Relaxed structures from a DFT study of CH3 adsorbed on Ru(0001) precovered with 0.6 cymene per nm²

They can include metastable forms and reference structures, such as a clean host or a free molecule. Learned potentials proposed many of the starting structures, and made any amorphous part.

A slab (C11H17Ru100), relaxed in rev-vdW-DF2 with the first 50 atoms held:
128
Lattice="13.5531 0 0 -6.7765 11.7373 0 0 0 25" pbc="T T F"
Ru 0 1.565 6
Ru 2.711 1.565 6
Ru 5.421 1.565 6
Ru 8.132 1.565 6
Ru 10.842 1.565 6
Ru -1.355 3.912 6
Ru 1.355 3.912 6
Ru 4.066 3.912 6
Ru 6.777 3.912 6
Ru 9.487 3.912 6
Ru -2.711 6.26 6
Ru 0 6.26 6
Ru 2.711 6.26 6
Ru 5.421 6.26 6
Ru 8.132 6.26 6
Ru -4.066 8.607 6
Ru -1.355 8.607 6
Ru 1.355 8.607 6
Ru 4.066 8.607 6
Ru 6.776 8.607 6
Ru -5.421 10.955 6
Ru -2.711 10.955 6
Ru 0 10.955 6
Ru 2.711 10.955 6
Ru 5.421 10.955 6
Ru 1.355 0.782 8.138
Ru 4.066 0.782 8.138
Ru 6.777 0.782 8.138
Ru 9.487 0.782 8.138
Ru 12.198 0.782 8.138
Ru 0 3.13 8.138
Ru 2.711 3.13 8.138
Ru 5.421 3.13 8.138
Ru 8.132 3.13 8.138
Ru 10.843 3.13 8.138
Ru -1.355 5.477 8.138
Ru 1.355 5.477 8.138
Ru 4.066 5.477 8.138
Ru 6.777 5.477 8.138
Ru 9.487 5.477 8.138
Ru -2.711 7.825 8.138
Ru 0 7.825 8.138
Ru 2.711 7.825 8.138
Ru 5.421 7.825 8.138
Ru 8.132 7.825 8.138
Ru -4.066 10.172 8.138
Ru -1.355 10.172 8.138
Ru 1.355 10.172 8.138
Ru 4.066 10.172 8.138
Ru 6.777 10.172 8.138
Ru 10.845 1.568 10.248
Ru 5.419 6.262 10.248
Ru -0.002 1.562 10.278
Ru 2.708 1.564 10.278
Ru 5.421 1.564 10.286
Ru 8.135 1.565 10.28
Ru -1.358 3.91 10.275
Ru 1.352 3.916 10.268
Ru 4.07 3.914 10.274
Ru 6.772 3.914 10.274
Ru 9.488 3.915 10.264
Ru -2.712 6.26 10.273
Ru -0.002 6.26 10.274
Ru 2.709 6.258 10.277
Ru 8.131 6.264 10.277
Ru -4.065 8.61 10.286
Ru -1.358 8.608 10.277
Ru 1.35 8.612 10.286
Ru 4.067 8.61 10.277
Ru 6.779 8.604 10.279
Ru -5.42 10.955 10.271
Ru -2.712 10.955 10.274
Ru -0.002 10.955 10.271
Ru 2.71 10.959 10.273
Ru 5.419 10.958 10.269
Ru 1.361 0.778 12.338
Ru 4.062 0.792 12.338
Ru 6.78 0.782 12.338
Ru 0.036 3.148 12.333
Ru 2.681 3.101 12.332
Ru 8.129 3.117 12.32
Ru -1.353 5.48 12.338
Ru 1.313 5.457 12.329
Ru 9.531 5.469 12.327
Ru -2.708 7.817 12.342
Ru -0.021 7.822 12.334
Ru -4.072 10.172 12.342
Ru -1.354 10.172 12.34
Ru 1.344 10.194 12.333
Ru 4.067 10.184 12.321
Ru 6.787 10.211 12.328
Ru 9.489 0.78 12.385
Ru 12.201 0.777 12.384
Ru 5.427 3.078 12.354
Ru 10.843 3.134 12.379
Ru 4.036 5.455 12.361
Ru 6.818 5.458 12.402
Ru 8.175 7.846 12.354
Ru 2.668 7.852 12.364
Ru 5.426 7.863 12.365
C 10.857 1.583 14.039
H 2.284 8.047 14.196
C 5.491 4.8 14.411
C 6.724 6.909 14.411
H 9.954 1.064 14.47
H 11.755 1.068 14.48
H 10.858 2.623 14.474
C 4.232 5.514 14.523
C 6.764 5.47 14.545
C 5.482 7.653 14.526
C 4.223 6.954 14.602
H 5.465 3.731 14.685
H 7.642 7.456 14.689
H 3.391 4.955 14.931
H 5.556 8.659 14.938
H 7.963 3.735 15.025
H 8.863 5.277 15.042
C 2.972 7.683 15.067
H 3.797 9.714 15.165
C 7.894 4.806 15.285
H 1.625 5.958 15.254
C 3.254 8.995 15.802
C 2 6.801 15.856
H 2.302 9.47 16.08
H 1.124 7.396 16.151
H 7.737 4.884 16.377
H 3.839 8.815 16.718
H 2.48 6.406 16.766

A slab (C11H17Ru100), relaxed in rev-vdW-DF2 with the first 50 atoms held:
128
Lattice="13.5531 0 0 -6.7765 11.7373 0 0 0 25" pbc="T T F"
Ru 0 1.565 6
Ru 2.711 1.565 6
Ru 5.421 1.565 6
Ru 8.132 1.565 6
Ru 10.842 1.565 6
Ru -1.355 3.912 6
Ru 1.355 3.912 6
Ru 4.066 3.912 6
Ru 6.777 3.912 6
Ru 9.487 3.912 6
Ru -2.711 6.26 6
Ru 0 6.26 6
Ru 2.711 6.26 6
Ru 5.421 6.26 6
Ru 8.132 6.26 6
Ru -4.066 8.607 6
Ru -1.355 8.607 6
Ru 1.355 8.607 6
Ru 4.066 8.607 6
Ru 6.776 8.607 6
Ru -5.421 10.955 6
Ru -2.711 10.955 6
Ru 0 10.955 6
Ru 2.711 10.955 6
Ru 5.421 10.955 6
Ru 1.355 0.782 8.138
Ru 4.066 0.782 8.138
Ru 6.777 0.782 8.138
Ru 9.487 0.782 8.138
Ru 12.198 0.782 8.138
Ru 0 3.13 8.138
Ru 2.711 3.13 8.138
Ru 5.421 3.13 8.138
Ru 8.132 3.13 8.138
Ru 10.843 3.13 8.138
Ru -1.355 5.477 8.138
Ru 1.355 5.477 8.138
Ru 4.066 5.477 8.138
Ru 6.777 5.477 8.138
Ru 9.487 5.477 8.138
Ru -2.711 7.825 8.138
Ru 0 7.825 8.138
Ru 2.711 7.825 8.138
Ru 5.421 7.825 8.138
Ru 8.132 7.825 8.138
Ru -4.066 10.172 8.138
Ru -1.355 10.172 8.138
Ru 1.355 10.172 8.138
Ru 4.066 10.172 8.138
Ru 6.777 10.172 8.138
Ru 2.709 6.261 10.248
Ru -0.002 1.568 10.279
Ru 2.707 1.562 10.284
Ru 5.424 1.564 10.279
Ru 8.132 1.566 10.276
Ru 10.841 1.566 10.273
Ru -1.358 3.917 10.271
Ru 1.358 3.917 10.277
Ru 4.063 3.916 10.273
Ru 6.776 3.913 10.262
Ru 9.486 3.911 10.275
Ru -2.711 6.255 10.271
Ru -0.006 6.258 10.277
Ru 5.417 6.261 10.273
Ru 8.134 6.258 10.279
Ru -4.074 8.604 10.274
Ru -1.357 8.608 10.287
Ru 1.354 8.614 10.277
Ru 4.064 8.602 10.277
Ru 6.777 8.611 10.284
Ru -5.435 10.963 10.265
Ru -2.712 10.964 10.274
Ru 0.005 10.958 10.271
Ru 2.705 10.955 10.271
Ru 5.418 10.956 10.278
Ru 1.346 0.795 12.337
Ru 4.071 0.824 12.336
Ru 6.783 0.784 12.342
Ru 9.487 0.78 12.341
Ru 12.197 0.783 12.34
Ru -0.027 3.109 12.333
Ru 5.457 3.095 12.328
Ru 8.135 3.128 12.338
Ru 10.845 3.131 12.341
Ru -1.389 5.448 12.332
Ru 6.825 5.464 12.328
Ru 9.489 5.471 12.342
Ru -0.016 7.834 12.349
Ru 8.099 7.8 12.336
Ru 1.364 10.217 12.332
Ru 4.07 10.206 12.333
Ru 6.761 10.175 12.337
Ru 2.714 3.081 12.353
Ru 4.115 5.449 12.413
Ru 1.328 5.46 12.366
Ru -2.732 7.843 12.36
Ru 5.466 7.846 12.353
Ru 2.712 7.857 12.366
Ru -4.057 10.167 12.358
Ru -1.382 10.182 12.36
C -2.758 9.417 14.056
H -0.314 8.006 14.247
C 2.859 4.766 14.406
C 4.08 6.88 14.406
C 1.597 5.475 14.528
C 2.835 7.619 14.529
H -2.768 8.379 14.485
H -3.656 9.934 14.491
H -1.865 9.944 14.486
C 4.127 5.443 14.553
C 1.587 6.911 14.626
H 2.839 3.694 14.673
H 4.998 7.433 14.674
H 0.761 4.909 14.94
H 2.908 8.627 14.938
H 5.341 3.711 15.024
H 6.234 5.255 15.025
C 0.338 7.632 15.121
C 5.268 4.783 15.279
H -1.022 5.913 15.276
H 1.145 9.671 15.267
C -0.62 6.726 15.9
C 0.645 8.918 15.895
H -1.476 7.315 16.259
H -0.293 9.365 16.255
H 5.124 4.866 16.372
H -0.116 6.287 16.776
H 1.28 8.705 16.77

A slab (C11H17Ru100), relaxed in rev-vdW-DF2 with the first 50 atoms held:
128
Lattice="13.5531 0 0 -6.7765 11.7373 0 0 0 25" pbc="T T F"
Ru 0 1.565 6
Ru 2.711 1.565 6
Ru 5.421 1.565 6
Ru 8.132 1.565 6
Ru 10.842 1.565 6
Ru -1.355 3.912 6
Ru 1.355 3.912 6
Ru 4.066 3.912 6
Ru 6.777 3.912 6
Ru 9.487 3.912 6
Ru -2.711 6.26 6
Ru 0 6.26 6
Ru 2.711 6.26 6
Ru 5.421 6.26 6
Ru 8.132 6.26 6
Ru -4.066 8.607 6
Ru -1.355 8.607 6
Ru 1.355 8.607 6
Ru 4.066 8.607 6
Ru 6.776 8.607 6
Ru -5.421 10.955 6
Ru -2.711 10.955 6
Ru 0 10.955 6
Ru 2.711 10.955 6
Ru 5.421 10.955 6
Ru 1.355 0.782 8.138
Ru 4.066 0.782 8.138
Ru 6.777 0.782 8.138
Ru 9.487 0.782 8.138
Ru 12.198 0.782 8.138
Ru 0 3.13 8.138
Ru 2.711 3.13 8.138
Ru 5.421 3.13 8.138
Ru 8.132 3.13 8.138
Ru 10.843 3.13 8.138
Ru -1.355 5.477 8.138
Ru 1.355 5.477 8.138
Ru 4.066 5.477 8.138
Ru 6.777 5.477 8.138
Ru 9.487 5.477 8.138
Ru -2.711 7.825 8.138
Ru 0 7.825 8.138
Ru 2.711 7.825 8.138
Ru 5.421 7.825 8.138
Ru 8.132 7.825 8.138
Ru -4.066 10.172 8.138
Ru -1.355 10.172 8.138
Ru 1.355 10.172 8.138
Ru 4.066 10.172 8.138
Ru 6.777 10.172 8.138
Ru 4.069 3.915 10.248
Ru -1.358 8.609 10.248
Ru -0.002 1.566 10.271
Ru 2.709 1.57 10.273
Ru 5.419 1.568 10.269
Ru 8.133 1.565 10.271
Ru 10.841 1.565 10.274
Ru -1.356 3.912 10.286
Ru 1.358 3.913 10.281
Ru 6.775 3.91 10.278
Ru 9.485 3.912 10.278
Ru -2.707 6.261 10.273
Ru -0.005 6.262 10.274
Ru 2.711 6.263 10.264
Ru 5.418 6.258 10.275
Ru 8.129 6.263 10.268
Ru -4.067 8.605 10.278
Ru 1.355 8.612 10.277
Ru 4.065 8.607 10.273
Ru 6.775 8.608 10.275
Ru -5.427 10.959 10.286
Ru -2.71 10.958 10.277
Ru 0.002 10.952 10.28
Ru 2.712 10.957 10.286
Ru 5.418 10.955 10.277
Ru 1.342 0.805 12.332
Ru 4.067 0.795 12.32
Ru 6.788 0.821 12.328
Ru 9.481 0.782 12.342
Ru 12.199 0.782 12.34
Ru 0.004 3.13 12.338
Ru 8.138 3.126 12.338
Ru 10.839 3.139 12.338
Ru 9.458 5.449 12.332
Ru 1.351 5.465 12.32
Ru 6.812 5.496 12.333
Ru 2.756 7.815 12.326
Ru 5.424 7.827 12.339
Ru 8.091 7.806 12.33
Ru 4.069 10.165 12.342
Ru 6.756 10.169 12.334
Ru 2.712 3.128 12.384
Ru 5.425 3.125 12.383
Ru -1.351 5.426 12.354
Ru 4.066 5.482 12.379
Ru -2.74 7.805 12.361
Ru 0.043 7.807 12.403
Ru -4.108 10.2 12.363
Ru -1.35 10.212 12.366
Ru 1.399 10.192 12.354
C 4.08 3.931 14.039
H -4.486 10.396 14.2
C -1.309 7.155 14.411
C -0.032 9.239 14.413
H 3.178 3.411 14.47
H 4.979 3.417 14.481
H 4.079 4.97 14.474
C -0.022 7.8 14.546
C -2.553 7.894 14.52
C -1.259 10.008 14.53
C -2.531 9.336 14.603
H -1.356 6.087 14.686
H 0.896 9.768 14.691
H -3.405 7.354 14.932
H -1.165 11.013 14.939
H 3.856 0.377 15.05
H 1.148 6.041 15.014
H 2.071 7.569 15.052
C -3.768 10.089 15.067
C 1.094 7.111 15.285
H 8.433 8.386 15.376
C -3.469 11.436 15.727
C -4.714 9.245 15.929
H 2.363 0.199 15.984
H -5.57 9.861 16.239
H 0.932 7.179 16.377
H -2.88 11.301 16.649
H -4.198 8.88 16.832

A slab (C11H17Ru100), relaxed in rev-vdW-DF2 with the first 50 atoms held:
128
Lattice="13.5531 0 0 -6.7765 11.7373 0 0 0 25" pbc="T T F"
Ru 0 1.565 6
Ru 2.711 1.565 6
Ru 5.421 1.565 6
Ru 8.132 1.565 6
Ru 10.842 1.565 6
Ru -1.355 3.912 6
Ru 1.355 3.912 6
Ru 4.066 3.912 6
Ru 6.777 3.912 6
Ru 9.487 3.912 6
Ru -2.711 6.26 6
Ru 0 6.26 6
Ru 2.711 6.26 6
Ru 5.421 6.26 6
Ru 8.132 6.26 6
Ru -4.066 8.607 6
Ru -1.355 8.607 6
Ru 1.355 8.607 6
Ru 4.066 8.607 6
Ru 6.776 8.607 6
Ru -5.421 10.955 6
Ru -2.711 10.955 6
Ru 0 10.955 6
Ru 2.711 10.955 6
Ru 5.421 10.955 6
Ru 1.355 0.782 8.138
Ru 4.066 0.782 8.138
Ru 6.777 0.782 8.138
Ru 9.487 0.782 8.138
Ru 12.198 0.782 8.138
Ru 0 3.13 8.138
Ru 2.711 3.13 8.138
Ru 5.421 3.13 8.138
Ru 8.132 3.13 8.138
Ru 10.843 3.13 8.138
Ru -1.355 5.477 8.138
Ru 1.355 5.477 8.138
Ru 4.066 5.477 8.138
Ru 6.777 5.477 8.138
Ru 9.487 5.477 8.138
Ru -2.711 7.825 8.138
Ru 0 7.825 8.138
Ru 2.711 7.825 8.138
Ru 5.421 7.825 8.138
Ru 8.132 7.825 8.138
Ru -4.066 10.172 8.138
Ru -1.355 10.172 8.138
Ru 1.355 10.172 8.138
Ru 4.066 10.172 8.138
Ru 6.777 10.172 8.138
Ru 5.419 6.261 10.247
Ru -0.001 1.564 10.277
Ru 2.707 1.563 10.278
Ru 5.413 1.57 10.278
Ru 8.134 1.573 10.279
Ru 10.851 1.57 10.266
Ru -1.357 3.909 10.274
Ru 1.351 3.916 10.267
Ru 4.071 3.916 10.281
Ru 6.773 3.91 10.273
Ru 9.487 3.909 10.263
Ru -2.712 6.256 10.275
Ru -0.003 6.261 10.275
Ru 2.71 6.258 10.281
Ru 8.129 6.266 10.275
Ru -4.069 8.607 10.283
Ru -1.354 8.608 10.276
Ru 1.35 8.604 10.281
Ru 4.064 8.612 10.279
Ru 6.78 8.602 10.275
Ru -5.422 10.957 10.274
Ru -2.71 10.958 10.273
Ru -0.006 10.954 10.275
Ru 2.716 10.954 10.275
Ru 5.414 10.959 10.267
Ru 1.356 0.779 12.341
Ru 4.054 0.791 12.338
Ru 12.201 0.781 12.34
Ru 0.001 3.13 12.341
Ru 2.681 3.104 12.331
Ru 8.168 3.14 12.325
Ru 10.849 3.132 12.338
Ru -1.355 5.478 12.342
Ru 1.315 5.455 12.33
Ru 9.528 5.461 12.327
Ru -2.708 7.819 12.341
Ru -0.029 7.816 12.336
Ru -4.069 10.172 12.34
Ru -1.395 10.153 12.336
Ru 4.109 10.203 12.329
Ru 6.778 10.209 12.33
Ru 6.795 0.781 12.362
Ru 9.474 0.772 12.368
Ru 5.415 3.088 12.354
Ru 4.036 5.456 12.368
Ru 6.82 5.453 12.406
Ru 2.67 7.841 12.361
Ru 8.176 7.848 12.354
Ru 5.423 7.859 12.362
Ru 1.343 10.201 12.358
C 8.122 0.008 14.061
H 2.322 8.075 14.211
C 5.503 4.779 14.412
C 6.723 6.897 14.413
H 7.222 0.531 14.486
H 9.019 0.507 14.513
C 4.241 5.486 14.532
C 6.772 5.459 14.549
C 5.476 7.634 14.52
H 1.318 10.704 14.481
C 4.223 6.923 14.605
H 5.484 3.71 14.686
H 7.637 7.45 14.691
H 3.403 4.92 14.938
H 5.545 8.639 14.935
H 7.989 3.734 15.034
H 8.872 5.281 15.057
C 2.971 7.647 15.079
H 1.61 5.924 15.166
C 7.905 4.804 15.295
H 3.798 9.671 15.291
C 1.969 6.747 15.806
C 3.272 8.912 15.89
H 1.084 7.336 16.088
H 2.329 9.359 16.237
H 7.741 4.881 16.386
H 2.414 6.321 16.719
H 3.883 8.672 16.775
